* Fe2CoO3, (001)-oriented slab, thickness t ≈ 13 Å: PBEsol work function 4.04 eV
* Mo2AsP(010) (#26), 6.4 Å slab: PBE work function 3.43 eV
* B20 NiSi(001), 11.2 Å slab: r2SCAN+rVV10 work function 4.83 eV [measured: NiSi (Pnma): work function 4.82 eV]
* ScInN2, (110) film, about 9 Å thick ({100} on the underlying cubic axes), with Y for the outermost Sc: PBEsol work function 3.35 eV
* HfTaNbC3(010) (#44), 4.5 Å slab: PBEsol work function 3.28 eV
* PtNiSi2 (Pmc21), (010) surface, 17.6 Å film: r²SCAN work function 4.71 eV
* FeAsS(001) (#14), 10.7 Å slab: LAK (remark: doubtful) work function 4.96 eV
* face-centered cubic Ti(110), 5.7 Å slab: WC work function 2.68 eV [measured: Ti (P63/mmc): work function 4.14 eV (contact potential)]
* C, ultrathin sheet: HSE06 (remark: doubtful) work function 4.30 eV
* Y2AlSi2(100) (#71), 6.1 Å slab: r²SCAN work function 3.65 eV
* SbVTe4, sheet: HSE06 (remark: doubtful: this k-mesh is coarse for a metal) work function 5.09 eV
* Th3B2C3(110) (#10), 7.8 Å slab: PBEsol work function 2.81 eV